Calculations on CaPb₂SnTe₄ (P2/m) with optPBE-vdW yield a calculated E_g (direct) of 0.760 eV.
Calculations on Sc₄SnO₈ (C2/m) (lattice parameters set to Ga₄SnO₈ values) with hybrid DFT (HSE06) yield a calculated E_g (direct) of 5.916 eV.